formula & system & method & remark & log10 of the reverse rate constant in s⁻¹ at 250 °C & log10 of the reaction probability per impingement at T = 250 °C \\
\hline
bare ruthenium(0001) & reaction Ir(MeCp)(chd) → C12H14Ir* + H* (by C-H scission; Ir(MeCp)(chd) = (1,3-cyclohexadiene)(methylcyclopentadienyl)iridium), 1.01 nm² surface unit cell, gas-phase pressure of 10 Pa & transition-state theory on rev-vdW-DF2//r2SCAN+rVV10 & this method missed its lab check on sticking probabilities; a higher saddle may lie on the way; crowded by its periodic images; with estimated vibrations & 1.1 & 0.0 \\